Computed values

With r2SCAN, we obtain for Ca$_{3}$(BO$_{3}$)As (#194) a shear modulus of 48 GPa and a Young's modulus of 118 GPa. Calculations on Sc$_{3}$RhC$_{4}$ (#12) (compare: mixture) with RPBE yield a GGA-RPBE energy gap of 0.00 eV. With r2SCAN+rVV10, we obtain for YTe2 (Immm) a shear modulus of 23.5 GPa and a Young's modulus of 61 GPa. With r2SCAN, we obtain for the (012) surface of Li$_{3}$MoO$_{4}$ (#59) a surface formation energy of 0.48 J/m². Calculations on pyrochlore Lu$_{2}$V$_{2}$O$_{7}$ with r2SCAN+U yield a Young's modulus of 263 GPa. Calculations on Tl$_{2}$SnSb$_{2}$Se$_{6}$ (#147) with r2SCAN+rVV10 yield a B$_{0}$ of 32 GPa. With HSE06, we obtain for Ca2MnF6 (P-3m1) a site magnetic moment (max.) of 4.39 μB, a volume magnetization μ$_{0M}$ of 0.00 T and a ferromagnetic stabilization energy relative to the lowest competing magnetic order of -4 meV per magnetic atom. Calculations on Ba$_{2}$GaGe (#38) with r2SCAN yield a magnetization M of 0.00 μB/atom. Calculations on Ba$_{3}$Nb$_{5}$O$_{15}$ (#127) with r2SCAN yield a ΔE$_{f}$ of -3.12 eV per atom. With r2SCAN, we obtain for PrCuAl$_{3}$ (#107) (remark: 4f moments left out) a magnetization M of 0.00 μB/atom. With r2SCAN, we obtain for TaCoNi$_{2}$ (#59) a shear modulus of 99 GPa and a Young's modulus of 261 GPa. With HSE06, we obtain for ReO3-type CaZrF$_{6}$ a theoretical minimum direct band gap of 9.26 eV. With G0W0 from r2SCAN, we obtain for C$_{3}$N$_{3}$F$_{3}$ (#15) a theoretical minimum direct band gap (G0W0+SOC) of 8.99 eV and a theoretical direct QP gap minus fundamental QP gap (G_0W_0, SOC included) of 0.05 eV. Calculations on Al(SeH)Se (#6) with r2SCAN yield a B$_{0}$ of 12 GPa. Calculations on AgMg$_{2}$GaTe$_{4}$ (#82) with r2SCAN+rVV10 yield a cell volume per atom of 31.8 Å³ per atom. With r2SCAN+rVV10, we obtain for Cd$_{4}$MnTe$_{5}$ (#119) a shear modulus of 13 GPa and a Young's modulus of 36 GPa.